{"formula": "Hf2TaSe4Te2", "sg": "C2/m, monoclinic", "xc": "rVV10", "atomic volume [Å^3/atom]": 26.9}
{"formula": "Hf3ZrC2N2", "sg": "C2/m, monoclinic", "xc": "DFT (r2SCAN)", "atomic volume [Å^3/atom]": 12.2}
{"formula": "Mg2Au3Bi", "sg": "P4/mmm, tetragonal", "xc": "DFT (r2SCAN)", "atomic volume [Å^3/atom]": 19.8}
{"formula": "Y2MoWAs6", "sg": "Pm, monoclinic", "xc": "DFT (PBEsol)", "atomic volume [Å^3/atom]": 29.3}
{"formula": "BeHg3S4", "sg": "P-43m, cubic", "xc": "hybrid DFT (HSE06)", "atomic volume [Å^3/atom]": 22.5}
{"formula": "LiAuH2", "sg": "R-3m, rhombohedral", "xc": "r2SCAN+D3(BJ)-ATM", "atomic volume [Å^3/atom]": 10.4}
{"formula": "Y4CN", "sg": "Imma", "xc": "DFT (r2SCAN)", "atomic volume [Å^3/atom]": 21.9}
{"formula": "KAg3ZrSeS3", "sg": "R3m, rhombohedral", "xc": "DFT (r2SCAN)", "atomic volume [Å^3/atom]": 27.1}